Formula & Case & Theory & Remark & Principal ⁹¹Zr hyperfine value (smallest in size) [MHz] & Principal ⁹¹Zr hyperfine value (middle in size) [MHz] & Principal ⁹¹Zr hyperfine value (largest in size) [MHz] \\
\hline
monoclinic zirconium dioxide & Hf$_{\mathrm{Zr}}$-Ti$_{\mathrm{Zr}}$ associate, charge -1, spin 1/2, about C1 symmetry, nucleus: Zr with 7 O at 2.06 to 2.29 Å, 3.43 Å from the atom with the most spin & HSE06 & hardly checked against measurements for such a metal; the isotropic part is numerically unsure by about 3 MHz; the isotropic part lacks core polarization & -3.70 & -4.18 & -4.79 \\